DFT results

compound; case; functional; remark; ΔBE(Al 2p3/2) vs. Al bonded to 2 C and Cl in AlMe2Cl(g) [eV]
bare non-crystalline Al2O3; "Al atom (in C2H6Al; bonded to 2 C, and to 2 O of the surface) of reacted AlMe2Cl (split into C2H6Al (on Al and O) and Cl (on Al)), adsorption density 0.90 nm⁻²"; HSE06 ΔSCF on r²SCAN+rVV10 geometries; "not checked against measurements; one small patch, and a learned potential made the glass; other products may be lower"; -0.45